HSE06 on r2SCAN+rVV10 geometries run on slab model of the orthorhombic Pca21 HfO2 (011) surface (free-standing, 6 cation layers), polar axis c, bare (remark: this method missed its lab check; it may have no barrier to the lower form; only metastable; the k-mesh can miss a band edge) finished: ionisation energy (from the bulk band edge, polarization's positive face) = 6.69 eV, ionisation energy (from the bulk band edge, polarization's negative face) = 8.09 eV